Calculated properties

Task: estimate the r2SCAN result for Cu3La4LiO4Se4 (P-42m, no. 111).
Answer: shear modulus 39 GPa and elastic modulus 100 GPa